Compound, Case, Theory, Remark, Result
"amorphous mixed oxide of indium, gallium and zinc in the atomic proportions 3:2:1", nearest metal to an H on metal at an O vacancy holding two H (charge 0), r2SCAN ΔSCF, not checked against measurements; a learned potential made the glass; some sites include a lasting rearrangement of the glass, Ga 2p BE shift vs. the defect-free film's Ga mean (average of 9 Ga sites) -0.02 eV; lowest Ga 2p chemical shift from the mean gallium binding energy in the defect-free film (9 sites where the atom is gallium) -0.18 eV; Ga 2p BE shift vs. the defect-free film's Ga mean (highest of 9 sites occupied by Ga) 0.23 eV; 1-sigma scatter of the Ga 2p core-electron binding energy shift (ΔCEBE) across 9 sites where the atom concerned is gallium 0.14 eV
a-GaZnO (Ga:Zn = 2:1), "Ga atom (neighbours O at 1.79, 1.84, 1.88 and 1.90 Å; nearest metal Zn at 2.89 Å; 2.29 Å from the defect) at interstitial H (charge +1; as a hydroxyl; nearest metals Ga at 2.3 Å, Zn at 2.4 Å, Ga at 2.5 Å, Ga at 2.5 Å and Zn at 2.6 Å)", r2SCAN ΔSCF, "not checked against measurements; a learned potential made the glass; without the cell's charged background, about 0.2 eV higher per unit of positive charge", Ga 2p XPS binding energy shift vs. the mean over Ga atoms in the defect-free film 0.22 eV
hexagonal GaN, "Au interstitial (Auᵢ), charge +1, atom: Ga with 3 N at 1.87 to 2.05 Å, 1 Au at 2.26 Å and 2 Ga at 2.53 Å, part of the defect", PBEsol ΔSCF on r2SCAN geometries, "such values missed their lab check, which had only other elements", Ga 2p XPS chemical shift relative to the defect-free host 1.14 eV